HISS predicts that Hf on Si's site near the interface of SiO2 on Si(001) (model 3) (distance to interface 2 = 1.7 Å, in a-SiO₂, O coordination number 4) (remark: one site in one model; shallow levels aren't counted) has a single stable charge state over the full range of EF in the Si gap of 0.00 e.
TASK predicts that an O vacancy near the interface of HfO2/SiO2 on Si(001) (model 2) (2.6 Å into the amorphous SiO2 from interface 1, the upper (001) face of Si against SiO2) (remark: one site in one model; shallow levels aren't counted) has a single stable charge state over the full range of EF in the Si gap of 0.00 e.